r²SCAN gives S at the Cu/TaN coincidence phase boundary, (111) plane of Cu against the N-terminated (0001) plane of WC-type TaN (solute occupying the most compressed Cu site, one per 0.66 nm², surface cells matched 4:3, rotated by 30°, TaN strained -0.6% and -0.6%) (remark: not checked against measurements; an idealized interface, with no sites tried inside the TaN) an impurity segregation energy with respect to the substitutional position in bulk Cu (negative = attractive) of -0.05 eV.

r²SCAN predicts that Zn at the Σ13 (320)[001] symmetric tilt grain boundary in fcc Cu (solute at the most compressed Cu site of the GB, 1 atom per 0.69 nm²) (remark: this method missed its lab check) has an impurity segregation energy with respect to the substitutional position in bulk Cu (negative = attractive) of -0.02 eV.

r²SCAN gives Mn-segregated Cu(111)/wz-AlN(000-1) coincidence interface, N-terminated (one impurity atom per 0.72 nm², near-coincidence match of 13:9 surface cells, in-plane rotation 13.9°, misfit accommodated by straining AlN -2.2% and -2.2%) (remark: not checked against measurements; an idealized interface, with no sites tried inside the AlN) a ΔE_seg for the most stable segregation site, bulk Cu substitutional reference (negative = attractive) of -1.10 eV.

RPBE gives Mg at the Cu/SiO2 coincidence phase boundary, (111) plane of Cu against the O-terminated (0001) plane of α-quartz SiO2 (one impurity atom per 0.66 nm², near-coincidence match of 4:1 surface cells, in-plane rotation 0°, misfit accommodated by straining SiO2 2.8% and 2.8%) (remark: not checked against measurements; an idealized interface, with no sites tried inside the SiO2) a ΔE_seg for the most stable segregation site, bulk Cu substitutional reference (negative = attractive) of -2.58 eV.

RPBE gives Al at the Cu(111)/bcc Ta(110) coincidence interface (1 solute per 0.78 nm², 14:10 surface unit cell match, twist angle 10.2°, Ta strain 3.1% and -2.7%) (remark: not checked against measurements; an idealized interface, with no sites tried inside the Ta) a ΔE_seg for the most stable segregation site, bulk Cu substitutional reference (negative = attractive) of -0.08 eV.

r²SCAN gives Al segregant at the N-terminated Cu(111)/TiN(111) coincidence interface (Cu replaced by a solute atom 0.8 Å from the interface, coverage one solute per 0.66 nm², 4 and 3 surface cells matched, relative rotation 30°, TiN strained -2.4% and -2.4%) (remark: not checked against measurements; an idealized interface, with no sites tried inside the TiN) an impurity segregation energy with respect to the substitutional position in bulk Cu (negative = attractive) of -0.50 eV.

r2SCAN+rVV10 predicts that Ag-doped Cu(111)/bilayer graphene coincidence interface (substituting on the most compressed Cu site, one solute atom per 0.66 nm², matched at 12:13 surface cells, rotated by 16.1°, graphene strained by -1.5% and -1.5%) (remark: not checked against measurements; an idealized interface, with no sites tried inside the graphene) has an impurity segregation energy with respect to the substitutional position in bulk Cu (negative = attractive) of 0.02 eV.